Simulation summary

Task: estimate the r²SCAN result for bowieite (Rh2S3).
Answer: ΔEf -0.6 eV/atom
Experimentally, it has a formation enthalpy of -262.47 kJ/mol (298 K).

Task: estimate the rev-vdW-DF2 result for pyrite-type ZnS2.
Answer: ΔEf -0.5 eV/atom